First-principles data

loss of F⁻ from C2F5COF on gas-phase electron attachment to leave neutral CF3CFCFO, parent molecule: pentafluoropropionyl fluoride
functional: B2GP-PLYP-D3(BJ)//ωB97X-D3(BJ)
remark: not checked against measurements
thermodynamic threshold (T = 0 K): 1.17 eV

gas-phase dissociative electron attachment e⁻ + MoCp(allyl)(CO) → MoCp(allyl)⁻ + CO
functional: ωB97M-V//ωB97X-D3(BJ)
remark: not checked against measurements; a ground state's spin is unsure
thermodynamic threshold (T = 0 K): 1.03 eV

gas-phase dissociative ionization e⁻ + ZrCl3(OSiMe3) → ZrCl3⁺ + OSiMe3 + 2 e⁻
functional: ωB97M-V//ωB97X-D3(BJ)
remark: not checked against measurements
thermodynamic threshold (T = 0 K): 13.65 eV

gas-phase dissociative ionization e⁻ + BH2(OSiMe3) → BH2⁺ + OSiMe3 + 2 e⁻
functional: ωB97M-V//ωB97X-D3(BJ)
remark: not checked against measurements
thermodynamic threshold (T = 0 K): 14.74 eV

gas-phase dissociative ionization e⁻ + LaMe2(OH) → LaMe(OH)⁺ + CH3 + 2 e⁻
functional: r2SCAN-D4//ωB97X-D3(BJ)
remark: not checked against measurements
thermodynamic threshold (T = 0 K): 7.49 eV

the gas-phase dissociative ionization e⁻ + AuCl(CO) → AuCl⁺ + CO + 2 e⁻
functional: CCSD(T)//ωB97X-D3(BJ)
remark: not checked against measurements
thermodynamic threshold (T = 0 K): 12.66 eV

gas-phase dissociative ionization e⁻ + HtBu-amd → tBu-amd + H⁺ + 2 e⁻, parent molecule: N,N'-di-tert-butylacetamidine
functional: PBE0-D3(BJ)//ωB97X-D3(BJ)
thermodynamic threshold (T = 0 K): 17.69 eV

electron-impact cracking of CBrI2 gas to CI2⁺ + Br + 2e⁻
functional: r2SCAN-D4//ωB97X-D3(BJ)
remark: not checked against measurements
thermodynamic threshold (T = 0 K): 10.54 eV

electron-impact cracking of WOBr gas to WBr⁺ + O + 2e⁻
functional: B2GP-PLYP-D3(BJ)//ωB97X-D3(BJ)
remark: not checked against measurements
thermodynamic threshold (T = 0 K): 15.47 eV

gas-phase dissociative electron attachment e⁻ + i-C4H10 → tBu⁻ + H, parent molecule: isobutane
functional: ωB97M-V//ωB97X-D3(BJ)
remark: not checked against measurements
thermodynamic threshold (T = 0 K): 4.18 eV

gas-phase dissociative ionization e⁻ + Hf(iPr)Cl3 → HfCl3⁺ + iPr + 2 e⁻
functional: PBE0-D3(BJ)//ωB97X-D3(BJ)
remark: not checked against measurements
thermodynamic threshold (T = 0 K): 10.68 eV

the gas-phase dissociative ionization e⁻ + nPrSH → CH3CH2CH2S⁺ (rearranged) + H + 2 e⁻, parent molecule: 1-propanethiol
functional: r2SCAN-D4//ωB97X-D3(BJ)
remark: not checked against measurements
thermodynamic threshold (T = 0 K): 10.45 eV